Computed values

DFT (r2SCAN) predicts that Cu in the Σ = 5 (310) symmetric tilt boundary of fcc Rh, tilt axis [001] (substituting for Rh, 4.38 solute atoms per nm²) has a min. Cu-Rh interatomic distance, d_min of 2.38 Å, a Cu solute Bader net charge of 0.19 e and a dilation normal to the GB plane relative to the clean GB of -0.11 Å.